Simulation summary

CdZr3S (Cmcm) was studied in GGA-PBEsol, where its DOS within ~0.2 eV of EF equals 0.904 states/eV per atom, its polycrystalline shear modulus in the Voigt-Reuss-Hill approximation equals 35.46 GPa, its Hill-averaged Young's modulus equals 96.61 GPa, its Voigt-Reuss-Hill Poisson ratio ν_VRH equals 0.362, its vL (polycrystal) equals 4.898 km/s and its transverse acoustic velocity vT in polycrystalline form equals 2.277 km/s.
SnTe3 (Cmcm) was studied in LDA (VWN), where its DOS within ~0.2 eV of EF equals 0.579 states/eV per atom.
B2FePd (#74) was studied in DFT-LDA, where its DOS within ~0.2 eV of EF equals 0.559 states/eV per atom, its spin polarisation in the vicinity of the Fermi level equals -47.35 % and its maximum atom-resolved spin moment equals 0.752 Bohr magnetons.
Within BEEF-vdW, ZrAgZn (P-62m) is found to have a DOS within ~0.2 eV of EF of 0.857 states/eV per atom.
AgCu6Ni (#10) (at a pressure of 7.5 GPa) was studied in DFT-LDA, where its DOS within ~0.2 eV of EF equals 0.349 states/eV per atom.
CaReSb2 (#129) was studied in GGA-PBEsol, where its DOS within ~0.2 eV of EF equals 0.666 states/eV per atom.
Within r²SCAN, Hf2Mo3Nb (#166) (+2% (0001) biaxial strain, out-of-plane dimension fixed) is found to have a DOS within ~0.2 eV of EF of 0.580 states/eV per atom, an E_strain of 19.39 meV per atom and an avg. in-plane stress (+ = tension) of 8.111 GPa.
PtSn2Te6 (#164) ((10-10) in-plane biaxial strain of -3.6%) was studied in HSEsol, where its DOS within ~0.2 eV of EF equals 0.285 states/eV per atom.
Within LAK, tetragonal RhTi is found to have a DOS within ~0.2 eV of EF of 1.086 states/eV per atom and an average vF of 3.748 10⁵ m/s.
BCFeNb (#129) (lattice parameters set to HfFeBC values) was studied in LDA+SOC, where its DOS within ~0.2 eV of EF equals 0.584 states/eV per atom, its maximum atom-resolved spin moment equals 1.520 Bohr magnetons and its largest magnitude of the atomic orbital moment μL equals 0.042 Bohr magnetons.
CdHg4Se2Te3 (#12) (at a pressure of 3 GPa) was studied in r²SCAN, where its DOS within ~0.2 eV of EF equals 0.435 states/eV per atom.
Within rev-vdW-DF2, molybdenum diselenide (#11) ((001) in-plane biaxial strain of -1.2%) (remark: doubtful: the average over energy may be far from the value at the Fermi level itself, and can even change the other way) is found to have a DOS within ~0.2 eV of EF of 0.239 states/eV per atom.
Within DFT-LDA, BiNa2Se6Ta (#148) is found to have a DOS within ~0.2 eV of EF of 0.648 states/eV per atom.
S6Sn2V (#148) was studied in rVV10, where its DOS within ~0.2 eV of EF equals 0.466 states/eV per atom, its polycrystalline shear modulus in the Voigt-Reuss-Hill approximation equals 20.50 GPa, its Hill-averaged Young's modulus equals 52.69 GPa, its second-order elastic constant C11 equals 117.5 GPa, its second-order elastic constant C12 equals 34.86 GPa and its second-order elastic constant C13 equals 23.63 GPa.
Within HSEsol, AlNNb3 (#63) is found to have a DOS within ~0.2 eV of EF of 0.412 states/eV per atom.
IrCu (Pm-3m) was studied in r²SCAN, where its DOS within ~0.2 eV of EF equals 0.784 states/eV per atom, its average vF equals 4.981 10⁵ m/s, its spin polarisation in the vicinity of the Fermi level equals -20.74 %, its polycrystalline shear modulus in the Voigt-Reuss-Hill approximation equals 81.51 GPa, its Hill-averaged Young's modulus equals 221.4 GPa and its second-order elastic constant C11 equals 288.9 GPa.